| Crystal | Space group | Functional | Remark | Formation enthalpy [eV/atom] |
|---|---|---|---|---|
| In2Al3As2Sb3 | Imm2 | DFT-r2SCAN | - | -0.33 |
| InAl5As3Bi3 | P3m1 | DFT-r2SCAN | - | -0.22 |
| ordered Cs1.5Li1.5Bi | R-3m | WC | - | -0.54 |
| TaVN | P-3m1 | PET-MAD-S 1.6 (machine-learned potential) | - | -0.95 |
| PbMgSnTe3 | Imm2 | DFT (LDA) | - | -0.47 |
| TlIn3Br4 | Cmmm | r2SCAN+SOC | - | -0.84 |
| InB3P2As2 | Amm2 | RPA@r2SCAN | doubtful: it includes the strain energy of another functional's geometry | 0.10 |
| ordered GaAs0.4Sb0.6 | R-3m | MACE-MPA-0 (machine-learned potential) | - | -0.01 |
| In4AlPSb4 | R3m | DFT-HSE06 | - | -0.22 |
| AuAlS2 | R-3m | DFT-PBEsol | - | -0.74 |
| La3MoO6 | R-3 | WC | not the ground state; doubtful: it includes the strain energy of another functional's geometry | -3.11 |
| SnPbTe2 | R-3m | WC | doubtful: it includes the strain energy of another functional's geometry | -0.32 |